Computed values

ωB97X-D3(BJ) gives gaseous ZnEt2(NH3)⁺ (doublet, cation of: amminediethylzinc) a highest Hirshfeld spin population on one ethyl ligand of 0.73 and a Hirshfeld spin population on coordinated ammonia of 0.01.